Crystal, Symmetry, Case, Theory, Volume per atom [Å³ per atom]
La2 Pt1 Si3, Pmm2, -, PET-OMat-S (machine-learned potential), 22.0
Cl2 H1 K3, P-3m1, under uniaxial strain of +0.75% in the [11-20] direction, LDA, 25.6